Within DFT (r2SCAN), an O atom (bonded to 1 In, 2 Ga and 1 Zn; 3.53 Å from the defect) at interstitial H (charge -1; as a hydroxyl; nearest metals Zn at 2.5 Å, Ga at 2.7 Å, Ga at 2.8 Å, Zn at 2.8 Å and In at 2.9 Å) in amorphous InGaZnO4 (cooled at 3 K/ps) (remark: not checked against measurements; a learned potential made the glass; metals trap two of the electrons, and in HSE06 such forms are almost never as stable as charge +1; without the cell's charged background, about 0.2 eV higher per unit of positive charge; with the core hole its sign may differ) is found to have an initial-state oxygen 1s core-electron binding energy minus its mean value in the film without defects of 0.04 eV and an O 1s binding energy shift in the initial-state approximation, relative to the same atom without the defect of -0.01 eV.